Calculated properties

PBE predicts that tetragonal SrCaTiSnO6 in I-4 has a lattice constant a of 5.580 Å, a lattice constant c of 8.069 Å, a density of 5.160 g/cm³, a mean distance to the nearest neighbour of 2.095 Å, a shortest distance from Sr to its first shell of neighbours of 2.601 Å and a longest distance from Sr to its first shell of neighbours of 3.093 Å.

r2SCAN+rVV10 gives WV3SeTe7 in Pm (-0.5% biaxial strain in the (001) plane) a lattice constant a of 6.314 Å, a lattice constant b of 3.434 Å, a lattice constant c of 13.31 Å, a density of 7.533 g/cm³, a mean distance to the nearest neighbour of 2.654 Å and a shortest distance from Te to its first shell of neighbours of 2.626 Å.

PBEsol gives hexagonal TaSiC2 in P63mc (under biaxial strain of +1.2% in the (0001) plane) a lattice constant a of 3.244 Å, a lattice constant c of 10.88 Å, a density of 7.807 g/cm³, a mean distance to the nearest neighbour of 1.968 Å, a shortest distance from Si to its first shell of neighbours of 1.936 Å and a longest distance from Si to its first shell of neighbours of 1.954 Å.

PBE gives orthorhombic thulium iron silicide (Tm3Fe2Si3) in Cmcm a lattice constant a of 4.054 Å, a lattice constant b of 10.34 Å and a lattice constant c of 13.43 Å.

rev-vdW-DF2 gives rhombohedral ordered Ge0.5Sn0.5BrI in R3m a lattice constant a of 4.254 Å, a lattice constant c of 39.91 Å, a density of 4.818 g/cm³, a mean distance to the nearest neighbour of 2.994 Å, a shortest distance from I to its first shell of neighbours of 3.022 Å and a longest distance from I to its first shell of neighbours of 3.166 Å.

r²SCAN gives trigonal ordered Hg0.5Zn0.5Se in P3m1 a lattice constant a of 4.169 Å, a lattice constant c of 27.70 Å, a density of 6.753 g/cm³, a mean distance to the nearest neighbour of 2.522 Å, a shortest distance from Hg to its first shell of neighbours of 2.635 Å and a longest distance from Hg to its first shell of neighbours of 2.648 Å.

When unstrained BaCdSb2 (SrZnBi2 type, I4/mmm) is measured, a = 4.558, c = 24.16 Å (single crystal, X-ray diffraction) and the density is 6.56 g/cm³ (single crystal, X-ray density, X-ray diffraction). PBEsol gives tetragonal barium cadmium antimonide (BaCdSb2) in I4/mmm (under biaxial strain of -3% in the (001) plane) a lattice constant a of 4.390 Å, a lattice constant c of 24.66 Å, a density of 6.894 g/cm³, a mean distance to the nearest neighbour of 3.090 Å, a shortest distance from Ba to its first shell of neighbours of 3.461 Å and a longest distance from Ba to its first shell of neighbours of 4.067 Å.

Experiment gives unstrained BaTiO3 (P4mm) a density of 5.9 g/cm³ (single crystal, given as specific gravity). Experiment gives unstrained BaTiO3 (tetragonal perovskite, P4mm) a = 3.992, c = 4.036 Å (298 K). PBEsol predicts that tetragonal BaTiO3 (under biaxial strain of -1% in the (001) plane) has a lattice constant a of 3.928 Å, a lattice constant c of 4.129 Å, a density of 6.078 g/cm³, a mean distance to the nearest neighbour of 2.077 Å, a shortest distance from Ti to its first shell of neighbours of 1.831 Å and a longest distance from Ti to its first shell of neighbours of 2.298 Å.

In the lab, CsHgBr3 (Pm-3m) shows a = 5.78 Å (E2_1 (perovskite type), listed as cubic, diffraction). r²SCAN predicts that cubic cesium mercury bromide (CsHgBr3) in Pm-3m has a lattice constant a of 5.610 Å, a density of 5.390 g/cm³ and a mean distance to the nearest neighbour of 3.038 Å.

r²SCAN predicts that tetragonal Ge2Si in I-4m2 has a lattice constant a of 3.952 Å, a lattice constant c of 16.74 Å, a density of 4.405 g/cm³, a mean distance to the nearest neighbour of 2.412 Å, a shortest distance from Ge to its first shell of neighbours of 2.404 Å and a longest distance from Ge to its first shell of neighbours of 2.443 Å.

PBEsol gives hexagonal Cu3O2Se in P-6m2 a lattice constant a of 3.475 Å, a lattice constant c of 15.39 Å, a density of 6.222 g/cm³, a mean distance to the nearest neighbour of 1.936 Å, a shortest distance from Se to its first shell of neighbours of 1.838 Å and a longest distance from Se to its first shell of neighbours of 1.838 Å.

r²SCAN predicts that rhombohedral Zr2Nb3C2N3 in R3m has a lattice constant a of 3.201 Å, a lattice constant c of 38.99 Å, a density of 7.592 g/cm³, a mean distance to the nearest neighbour of 2.235 Å, a shortest distance from N to its first shell of neighbours of 2.240 Å and a longest distance from N to its first shell of neighbours of 2.319 Å.

In experiments on MgO (Fm-3m), a = 4.211 Å (powder, 294 K, Debye-Scherrer X-ray diffraction) and the density is 3.58 g/cm³ (periclase, 298 K). PBE gives MgO in Fm-3m a lattice constant a of 4.247 Å, a density of 3.495 g/cm³, a mean distance to the nearest neighbour of 2.123 Å, a shortest distance from Mg to its first shell of neighbours of 2.123 Å and a longest distance from Mg to its first shell of neighbours of 2.123 Å.

PBEsol predicts that orthorhombic hafnium titanium niobium nitride (Hf2TiNb2N5) in Immm has a lattice constant a of 3.109 Å, a lattice constant b of 4.396 Å, a lattice constant c of 15.53 Å, a density of 10.34 g/cm³ and a mean distance to the nearest neighbour of 2.173 Å.

PBE predicts that monoclinic palladium ruthenium silicide (PdRuSi2) in P21/m (under biaxial strain of +1% in the (001) plane) has a lattice constant a of 5.701 Å, a lattice constant b of 3.154 Å, a lattice constant c of 6.427 Å, a density of 7.579 g/cm³, a mean distance to the nearest neighbour of 2.441 Å and a shortest distance from Si to its first shell of neighbours of 2.419 Å.

PBEsol gives a two-dimensional crystal of ordered Zr0.5Ti0.5Se2 a lattice constant a of 3.599 Å, a lattice constant b of 6.223 Å, a mean distance to the nearest neighbour of 2.575 Å, a height between the outermost atoms of 3.203 Å, a shortest distance from Se to its first shell of neighbours of 2.559 Å and a longest distance from Se to its first shell of neighbours of 2.655 Å.

PBEsol predicts that rhombohedral intermetallic Sc4IrPtGa2 in R-3m (under biaxial strain of -1.6% in the (0001) plane) has a lattice constant a of 4.547 Å, a lattice constant c of 22.95 Å, a density of 8.564 g/cm³, a mean distance to the nearest neighbour of 2.791 Å, a shortest distance from Sc to its first shell of neighbours of 2.785 Å and a longest distance from Sc to its first shell of neighbours of 2.896 Å.

PBEsol gives tetragonal ordered Zr0.75Hf0.25O2 in P-4m2 (under biaxial strain of -2% in the (001) plane) a lattice constant a of 3.506 Å, a lattice constant c of 10.43 Å, a density of 7.513 g/cm³, a mean distance to the nearest neighbour of 2.052 Å, a shortest distance from Zr to its first shell of neighbours of 2.055 Å and a longest distance from Zr to its first shell of neighbours of 2.056 Å.

As measured, CuO (C2/c) has a density of 6.4 g/cm³ (293 to 298 K). PBE gives tetragonal copper oxide (CuO) in P42/mmc a lattice constant a of 2.948 Å, a lattice constant c of 5.160 Å, a density of 5.891 g/cm³ and a mean distance to the nearest neighbour of 1.959 Å.

Measurements on unstrained GaAs (F-43m) find a = 5.653 Å (300 K). Measurements on unstrained GaAs (cubic, F-43m) find a density of 5.32 g/cm³ (298 K). PBEsol gives gallium arsenide (GaAs) (-1% uniaxial strain parallel to [111]) a lattice constant a of 5.649 Å, a density of 5.330 g/cm³, a mean distance to the nearest neighbour of 2.438 Å, a shortest distance from Ga to its first shell of neighbours of 2.438 Å, a longest distance from Ga to its first shell of neighbours of 2.449 Å and a mean transverse strain of 0.195 %.

PBEsol gives monoclinic Na6SiWO8 in P2 (under biaxial strain of +0.5% in the (100) plane) a lattice constant a of 5.264 Å, a lattice constant b of 6.660 Å, a lattice constant c of 5.647 Å, a density of 4.201 g/cm³, a mean distance to the nearest neighbour of 1.955 Å and a shortest distance from W to its first shell of neighbours of 1.853 Å.

Experimentally, YAs (Fm-3m) has a = 5.786 Å (NaCl type) and a density of 5.59 g/cm³ (cubic). PBEsol predicts that B1 YAs has a lattice constant a of 5.751 Å, a density of 5.722 g/cm³ and a mean distance to the nearest neighbour of 2.875 Å.

PBE predicts that ZrNi2Cu5Al5 in Imm2 has a lattice constant a of 4.885 Å, a lattice constant b of 8.440 Å and a lattice constant c of 8.640 Å.

PBE+U predicts that rhombohedral potassium sodium chromium fluoride (K2NaCr3F12) in R-3m has a lattice constant a of 7.474 Å and a lattice constant c of 17.99 Å.